Calculated properties

CrMo3 (Fm-3m)
functional: LAK
average volume per atom: 15.3 Å³ per atom

NbWAlC (P63mc)
functional: WC
average volume per atom: 13.8 Å³ per atom